Calculated properties

When a surface Ni atom (bonded to 6 Al and 4 Ni, and to C of the adsorbate; 0.1 Å below the adsorbate-free surface's top heavy atom; one of 2 alike) beside intact adsorbed CH3 on clean NiAl(110) surface (coverage 1.08 per nm²) is calculated with PBEsol ΔSCF on r2SCAN+rVV10 geometries (remark: its lab check passed, but had no case like this), the EB(Ni 2p3/2) (EF = 0, calibrated to one experimental line) is 852.57 eV and the Ni 2p3/2 chemical shift referenced to the substrate's own Ni 2p3/2 line is -0.30 eV.

When a surface Ni atom (bonded to 4 Si, and to Cl and Zr of the adsorbate; level with the adsorbate-free surface's top heavy atom; one of 2 alike) beside intact adsorbed ZrCl4 on bare Pnma-NiSi(010) (shortest cell edge along b) (coverage 0.89 per nm²) is calculated with PBEsol ΔSCF on r2SCAN+rVV10 geometries (remark: its lab check passed, but had no case like this; the thin slab distorts; the surface is metastable, as it has a lower form; its calibration, in a metal, may not carry over; a bond of the surface opens), the EB(Ni 2p3/2) (EF = 0, calibrated to one experimental line) is 852.75 eV.